Computed values

dehydrated amorphous SiO2 with strained, exposed Si sites and 1.4 free OH/nm², C atom (in C2H4; bonded to 2 H and C, and to O of the surface) of reacted C2H4 (inserted into a surface Si-O bond), surface coverage 0.69 nm⁻²; PBEsol ΔSCF on r2SCAN+rVV10 geometries (remark: not checked against measurements; one small patch, and a learned potential made the glass; the surface is metastable, as it has a lower form; other products may be lower); chemical shift ΔEb of the carbon 1s binding energy relative to carbon bonded to 2 hydrogen atoms and to carbon in C2H4 vapour: 1.42 eV
Ru(0001) (clean surface), C atom (in C11H13Hf; bonded to H, 2 C and Hf; one of 8 alike) of reacted HfCp2Me2 (split into C11H13Hf (on Ru) and CH3 (on Ru)), surface coverage 0.99 nm⁻²; PBEsol ΔSCF on r2SCAN+rVV10 geometries (remark: not checked against measurements; other products may be lower; a charge-transfer final state, so the main line may lie higher); core-level C 1s binding-energy shift (relative to C bonded to H, 2 C and Hf in gaseous HfCp2Me2, after adding the adsorbate-free surface's work function): -0.15 eV
Si(100)-(2×1) with one NH2 and one H coadsorbed on each dimer in a non-alternating arrangement along the row, C atom (bonded to 3 H and In; one of 3 alike) of intact adsorbed InMe3, surface coverage 0.85 nm⁻²; PBEsol ΔSCF on r2SCAN+rVV10 geometries (remark: not checked against measurements); EB(C 1s) − EB(C 1s, C bonded to 3 H and In in gas-phase InMe3): -2.05 eV
hydroxylated (-111) surface of monoclinic HfO2 with 2.3 terminal and 2.3 bridging OH groups per nm², C atom (bonded to H, C and N; 2.6 Å above the adsorbate-free surface's top heavy atom) of intact adsorbed imidazole, surface coverage 0.76 nm⁻²; HSE06 ΔSCF on r2SCAN+rVV10 geometries (remark: not checked against measurements); core-level C 1s binding-energy shift (relative to C bonded to H, C and N in gaseous imidazole, 1.37 and 1.37 Å from its heavy neighbours): 0.41 eV
amorphous Al2O3 with 7.2 OH per nm², C atom (bonded to 2 H, N and C) of intact adsorbed BuNH2, coverage 0.90 per nm²; r2SCAN ΔSCF on r2SCAN+rVV10 geometries (remark: not checked against measurements; one small patch, and a learned potential made the glass; the surface is metastable, as it has a lower form); core-level C 1s binding-energy shift (relative to C bonded to 2 H, N and C in gaseous BuNH2): 0.44 eV; initial-state part of the C 1s shift (relative to C bonded to 2 H, N and C in gaseous BuNH2): 1.39 eV; final-state (screening) part of the C 1s shift (relative to C bonded to 2 H, N and C in gaseous BuNH2): -0.95 eV
bare β-Si3N4(0001), C atom (in CH3; bonded to 3 H, and to Si of the surface) of reacted SiMe3(NMe2) (split into C4H11NSi (on N and Si), H (on N) and CH3 (on Si)), coverage 0.67 per nm²; r2SCAN ΔSCF on r2SCAN+rVV10 geometries (remark: not checked against measurements; the surface is metastable, as it has a lower form; other products may be lower); C 1s BE shift referenced to C attached to 3 H and one Si in TMSDMA vapor: -0.50 eV; initial-state shift ΔE_init(C 1s) relative to C bonded to 3 H and Si in a free Me3SiNMe2 molecule: 0.96 eV; screening part of the carbon 1s core-level shift measured from C with 3 H and one Si as bonded neighbours in SiMe3(NMe2) vapour: -1.46 eV
Mo(110) (clean surface), C atom (bonded to 2 O and C, and to Mo of the surface) of intact adsorbed tBuCOOH, surface coverage 0.89 nm⁻²; PBEsol ΔSCF on r2SCAN+rVV10 geometries (remark: not checked against measurements); core-level C 1s binding-energy shift (relative to C bonded to 2 O and C in gaseous tBuCOOH, after adding the adsorbate-free surface's work function): -3.20 eV
bare Ir(111), C atom (bonded to 3 H and N; one of 8 alike) of intact adsorbed Hf(NMe2)4, coverage 0.98 per nm²; r2SCAN ΔSCF on r2SCAN+rVV10 geometries (remark: not checked against measurements); vacuum-referenced C 1s binding-energy shift (work function of the adsorbate-free surface added) vs. C bonded to 3 H and N in gas-phase tetrakis(dimethylamino)hafnium: -0.68 eV; C 1s BE shift (initial-state only, adsorbate-free surface WF added, vs. C bound to 3 H and N in Hf(NMe2)4 gas): 1.63 eV; final-state (screening) part of the C 1s shift (relative to C bonded to 3 H and N in gaseous Hf(NMe2)4, after adding the adsorbate-free surface's work function): -2.31 eV